DFT results

Task: estimate the PET-MAD-S 1.6 (machine-learned potential) result for a neutral Ta vacancy (14-fold site) in Ta8W (I4/mmm) (27-atom cell, W-rich).
Answer: formation energy 3.28 eV

Task: estimate the r2SCAN+SOC result for a neutral missing silver atom (next to 2 Ag, 3 Hf and 6 Zn) in intermetallic HfAgZn (P-62m, #189) (27-atom simulation cell, with respect to the elemental phases) (remark: doubtful: it includes the strain energy of another functional's geometry).
Answer: formation energy 0.94 eV

Task: estimate the r2SCAN+SOC result for a neutral missing titanium atom (site 4 of 4) in ZrNbTi6Si8 (zirconium niobium titanium silicide) (P2/m, #10) (32-atom simulation cell, with respect to the elemental phases).
Answer: formation energy 1.90 eV

Q: What does r2SCAN give for a neutral Ga vacancy (5-fold site) in CaNiGa6 (P4/mmm) (32-atom cell, from the pure elements)?
A: The formation energy is 0.85 eV.

Q: What does LDA give for neutral hafnium on the vanadium site in HfTa2VC3 (hafnium tantalum vanadium carbide) (R3m, #160) (28-atom simulation cell, with respect to the elemental phases) (remark: doubtful: it includes the strain energy of another functional's geometry)?
A: The formation energy is -0.97 eV.

Task: estimate the r2SCAN result for a neutral Ga-on-Ru antisite in Mg2RuGa3 (R-3m) (24-atom cell, from the pure elements).
Answer: formation energy 2.12 eV

Task: estimate the PET-OMat-S (machine-learned potential) result for a neutral native chlorine interstitial in KTcCl3 (potassium technetium chloride) (Cc, #9) (40-atom simulation cell, with respect to the elemental phases).
Answer: formation energy -1.42 eV

Task: estimate the r2SCAN result for a neutral B-on-Fe antisite in FeB2O4 (C2/c) (28-atom cell, from the pure elements) (remark: not the ground state; doubtful: two programs disagree under PBEsol).
Answer: formation energy 3.29 eV

Task: estimate the HSE06 result for neutral silicon on the germanium site (site 3 of 3) in Si5Ge3Sn2 (Imm2, #44) (30-atom simulation cell, with respect to the elemental phases) (remark: doubtful: it includes the strain energy of another functional's geometry).
Answer: formation energy 0.05 eV

Task: estimate the HSE06 result for a neutral Rh-on-In antisite in RhPd2In4 (I4/mmm) (28-atom cell, from the pure elements) (remark: doubtful: it includes the strain energy of another functional's geometry).
Answer: formation energy 0.56 eV

Q: What does PBEsol give for a neutral Ag-on-Pt antisite in PtAgCu3 (I4mm) (25-atom cell, from the pure elements)?
A: The formation energy is 0.19 eV.

Q: What does HSE06 give for a neutral missing gold atom in intermetallic Mg3Au2Zn2 (Cmmm, #65) (28-atom simulation cell, with respect to the elemental phases) (remark: doubtful: it includes the strain energy of another functional's geometry)?
A: The formation energy is 1.51 eV.

Q: What does HSE06 give for a neutral missing thallium atom in TlCdZrF7 (thallium cadmium zirconium fluoride) (Cmcm, #63) (40-atom simulation cell, with respect to the elemental phases) (remark: doubtful: it includes the strain energy of another functional's geometry)?
A: The formation energy is 3.69 eV.

Task: estimate the r2SCAN+SOC result for a neutral missing hafnium atom in HfTa2NbC4 (hafnium tantalum niobium carbide) (Pmm2, #25) (32-atom simulation cell, with respect to the elemental phases) (remark: doubtful: it includes the strain energy of another functional's geometry).
Answer: formation energy 5.63 eV

Task: estimate the r2SCAN result for neutral vanadium on the aluminum site (next to 7 Fe and 7 V) in intermetallic V3Fe3Al2 (R3m, #160) (32-atom simulation cell, with respect to the elemental phases) (remark: doubtful).
Answer: formation energy 1.03 eV

Task: estimate the vdW-DF result for neutral niobium on the sulfur site (site 4 of 4) in HfZrNb2S8 (hafnium zirconium niobium sulfide) (C2/m, #12) (24-atom simulation cell, with respect to the elemental phases) (remark: doubtful: it includes the strain energy of another functional's geometry).
Answer: formation energy 3.40 eV

Task: estimate the optPBE-vdW result for a neutral missing oxygen atom (next to 1 Mo) in MoIn2SbO8 (Cmmm, #65) (24-atom simulation cell, with respect to the elemental phases) (remark: not the ground state; doubtful: it includes the strain energy of another functional's geometry).
Answer: formation energy 3.99 eV

Q: What does HSE06 give for a neutral In vacancy (site 5 of 7) in In7AlAs8 (R3m) (48-atom cell, from the pure elements) (remark: doubtful: it includes the strain energy of another functional's geometry)?
A: The formation energy is 4.29 eV.

Task: estimate the PBEsol result for a neutral Sb vacancy in Au2InSn2Sb (R3m) (24-atom cell, from the pure elements).
Answer: formation energy 0.42 eV

Q: What does PBEsol give for a neutral missing copper atom in intermetallic Sr3Rh2Cu (R-3c, #167) (24-atom simulation cell, with respect to the elemental phases)?
A: The formation energy is 0.61 eV.

Q: What does PBEsol give for a neutral Sc-on-Y antisite (site 2 of 2) in La2Y3ScTe6 (P-1) (36-atom cell, from the pure elements)?
A: The formation energy is 0.49 eV.

Q: What does LDA give for a neutral missing nickel atom (site 2 of 3) in PdNi3Se6 (palladium nickel selenide) (R3, #146) (30-atom simulation cell, with respect to the elemental phases) (remark: doubtful: it includes the strain energy of another functional's geometry)?
A: The formation energy is 1.58 eV.

Task: estimate the TM result for a neutral missing aluminum atom (8-fold site) in intermetallic RuNi4Al5 (P4/m, #83) (30-atom simulation cell, with respect to the elemental phases) (remark: doubtful: it includes the strain energy of another functional's geometry).
Answer: formation energy 2.98 eV

Task: estimate the PBEsol result for a neutral missing lutetium atom (next to 6 Se) in Lu4Se3S (Pm-3m, #221) (32-atom simulation cell, with respect to the elemental phases).
Answer: formation energy -0.25 eV